Computed values

We ran DFT-PBEsol on In4GaP4As (Imm2, #44) and found that its calculated minimum direct energy gap is 0.422 eV.